Simulation summary

Compound; Symmetry; Case; Theory; Work function [eV]
Tb2NiRh2(0 1 1) surface; Cmce, #64; no spin; r2SCAN; 3.35